compound & space group & system & theory & remark & specific surface energy [J/m2] \\
\hline
AlCu$_{2}$PtSc$_{4}$ & No. 166 & (11$\bar{2}$0) surface, film 9.2 angstroms in thickness & DFT (PBEsol) & - & 1.39 \\
W$_{3}$Ti & No. 166 & (0001) surface, film 4.6 angstroms in thickness & r2SCAN+rVV10+SOC & - & 3.84 \\
Al$_{4}$ScY$_{3}$ & No. 123 & (110) surface, film 7.4 angstroms in thickness & DFT (PBEsol) & - & 1.34 \\
MgBa$_{2}$B$_{2}$S$_{6}$ & No. 12 & (100) surface, film 5.0 angstroms in thickness & DFT (PBEsol) & - & 0.50 \\
scandium sesquisulfide & No. 70 & (001) surface, film 10.9 angstroms in thickness & HSE06 hybrid DFT & - & 0.53 \\
Cu$_{2}$AgAu$_{3}$ & No. 123 & (101) surface, film 10.9 angstroms in thickness & r2SCAN meta-GGA & - & 1.20 \\
Al$_{5}$NiPdSr & No. 44 & (100) surface, film 10.1 angstroms in thickness & r2SCAN+rVV10 & - & 1.53 \\
ZnCd$_{3}$S$_{2}$Se$_{2}$ & No. 38 & (010) surface, film 15.8 angstroms in thickness & DFT-LDA & doubtful: it includes the strain energy of another functional's geometry & 0.53 \\
CsCl-type neptunium arsenide & No. 221 & (110) surface, film 7.3 angstroms in thickness & DFT (PBEsol) & - & 1.12 \\
ZrGe2O6 & P-31m & (10-10) surface, 12.7 Å film & HSE06 hybrid DFT & - & 1.57 \\
RbGdTe4 & P4/nbm & (100) surface, 6.8 Å film & HSEsol & doubtful: it includes the strain energy of another functional's geometry & 0.39 \\
Mn$_{2}$GeSe$_{4}$ & No. 121 & (101) surface, film 5.1 angstroms in thickness & DFT-LDA & not the ground state; doubtful: it includes the strain energy of another functional's geometry & 0.32 \\